DFT results

Within PET-MAD-S 1.6 (machine-learned potential), SbTaC2 (P6_3mc) (remark: doubtful: it relaxed to a cell whose proportions differ from the given one's by over 8%) is found to have a volume of 18.8 Å³/atom. Y2O3 (P6/mmm) (started as P-62m) was studied in GGA-PBE, where its energy relative to the P-3m1 structure equals 139.2 meV/atom. SnSi5C6 (P3m1) was studied in MACE-MPA-0+D3(BJ) (machine-learned potential), where its elastic constant C44 equals 109.7 GPa. Within WC, MgTe3 (P-42_1m) is found to have a calculated smallest direct gap of 0.599 eV.